DFT results

Task: estimate the PBE result for the (101) facet of rutile GeO₂ (t_film = 7.3 Å).
Answer: conduction band minimum below the vacuum level 5.52 eV

Q: What does r2SCAN give for Ga₃AlSb₄ (P4̄3m)?
A: The calculated VBM–CBM gap is 0.74 eV.

Task: estimate the PBE result for the (110) facet of β-brass (ZnCu) (Pm3̄m) (t_film = 18.8 Å).
Answer: density of states within about 0.2 eV of the Fermi energy 0.279 states/eV per atom

Task: estimate the PBE result for the (110) facet of VB (Fm3̄m) (t_film = 10.6 Å).
Answer: density of states within about 0.2 eV of the Fermi energy 0.700 states/eV per atom